First-principles data

MgSn2Pb2Se5 in Cm
functional: SevenNet-l3i5 (machine-learned potential)
transverse speed of sound in a polycrystal: 1.779 km/s
elastic Debye temperature: 195.7 K